First-principles data

When an ultrathin sheet of antimony(III) iodide (ε_biax = -1.6% in plane) is calculated with PBEsol, the VBM depth below vacuum is 6.02 eV.
When an ultrathin sheet of ZnGeCl6 (cell parameters taken from ZnGeBr6) is calculated with PBE, the mean distance to the closest neighbouring atom is 2.390 Å, the thickness between the outermost atoms is 2.684 Å and the avg. NN distance at the Cl site (2 neighbors) is 2.467 Å.
When V2O5 [I4/mmm] is calculated with r2SCAN, the density ρ is 2.845 g/cc, the mean distance to the closest neighbouring atom is 1.775 Å, the a is 4.933 Å, the cell length c is 8.725 Å and the avg. NN distance at the V site (5 neighbors) is 1.787 Å. Measurements on V2O5 (rhombic, Pmmn) find a density of 3.357 g/cm³ (291 K).
We ran r2SCAN on fcc iridium [Fm-3m, #225] and found that its density of states within about 0.2 eV of the Fermi energy is 0.876 states/eV per atom and its mean Fermi velocity ⟨vF⟩ is 8.248 10⁵ m/s.
When an ultrathin sheet of lead(II) selenide is calculated with HSE06@PBE, the calculated band gap Eg is 1.59 eV.
When CuGaCl4 [Cmmm, #65] is calculated with PBE+D3(BJ) (remark: doubtful: the gap is so narrow that the bands may be crossed or inverted), the calculated Eg (direct) is 0.151 eV.
We ran PW91+U on CdFeO2 [P4/mmm] (at 1.5 GPa) and found that its density of states within about 0.2 eV of the Fermi energy is 0.070 states/eV per atom, its spin polarisation of the electronic states near the Fermi level is 63.55 % and its largest on-site spin moment is 3.702 μ_B.
We ran SevenNet-0 (machine-learned potential) on ScGaAlN3 [I4mm, #107] (remark: without LO-TO splitting) and found that its highest phonon wavenumber at q = 0 (without LO–TO splitting) is 709 cm^-1.